DFT results

formula; symmetry; case; experimental value; theory; result
Tl2ThUO6; Fm-3m; -; -; r2SCAN+U; "shear modulus 50 GPa; Young's modulus 134 GPa"
Al2O2ClF; P2_1/m; -; -; r2SCAN+rVV10; formation energy -3.08 eV per atom
MnFeIn2O6; P1; -; -; r2SCAN+U; net magnetic moment 0.10 μB per atom
Pb2MnNbO6; Cm; -; -; r2SCAN+U; volume 13.1 Å³ per atom
Rb2SnSi2O7; R-3m; -; -; PBE; volume 14.9 Å³ per atom
Mn2CrHf2N5; P1; -; -; r2SCAN+rVV10; net magnetic moment 0.00 μB per atom
Tl2V2HBr5; Cm; -; -; r2SCAN+U+rVV10; net magnetic moment 0.00 μB per atom
Ca5Ti3F16; F222; -; -; r2SCAN; formation energy -3.85 eV per atom
BaZnOS; Cmcm; -; -; r2SCANh; formation energy -2.08 eV per atom
BaRhF6; R-3m; -; -; r2SCAN; "largest atomic moment 0.58 μB; magnetisation 0.10 T"
Cs2CdV2O6Cl2; Cm; -; -; r2SCAN; "density 3.90 g/cm³; energy above competing phases -4 meV/atom; cohesive energy 4.73 eV/atom"
RbTaF6; F-43m; -; -; PBE; net magnetic moment 0.00 μB per atom
N2TeS3; Pnma; -; -; r2SCAN+D4; theoretical band gap 1.60 eV
MnVO3-I; -; transition: Néel; Curie-Weiss temperature -430 K (ilmenite type (MnVO3 I), Curie-Weiss fit above 100 K, sample not entirely pure); r2SCAN+U fit to orders; Curie-Weiss temperature by the fit to orders -55 K
Mn2PN3; P1; -; -; r2SCAN+rVV10; "largest atomic moment 3.67 μB; magnetisation 0.00 T"
K2PtBi; Cmcm; -; -; r2SCAN; "largest atomic moment 0.12 μB; magnetisation 0.04 T; size of the spin polarisation at Fermi level 47 %; lead of parallel spins over the best other order 5 meV per magnetic atom"
CaMgCu2As2; P21/m; -; -; HSE06; theoretical band gap 0.25 eV
LaUO4; C2/c; -; -; PBE; net magnetic moment 0.17 μB per atom
KYSiSe4; P2_1; -; -; r2SCAN+rVV10; net magnetic moment 0.00 μB per atom
CsBaBi; P4/nmm; -; -; r2SCAN+rVV10; bulk modulus 13 GPa
brannerite-type MgV2O6; C2/m; -; -; r2SCAN; "shear modulus 39.4 GPa; Young's modulus 97 GPa"
Mn2CrBrCl5; Pmn2_1; transition: Néel; -; r2SCAN+U+rVV10 fit to orders; "Curie-Weiss temperature by the fit to orders -97 K; magnon bandwidth by the fit to orders 14 meV; magnon speed by the fit to orders 5.2 km/s"
Fe12NiN4; Im-3; -; -; r2SCAN; "density 7.09 g/cm³; energy above competing phases 105 meV/atom; cohesive energy 4.68 eV/atom; states at Fermi level 0.40 per eV per atom"
cubic perovskite KVF3; -; double counting: following, kelvin: 600; -; PBEsol+DMFT at 600 K, paramagnetic; "paramagnet's gap by DMFT 4.1 eV; paramagnet's largest lasting local moment along one axis by DMFT 3.0 μB; largest instantaneous local moment along one axis by DMFT 3.00 μB"